DFT results

Formula; Space group; System; Theory; Surface energy γ [J/m2]
Ca2CoIrO6; P21/c; (010) surface, ending in O over O, pattern: 2 of 2 that end so; r2SCAN+U; 1.2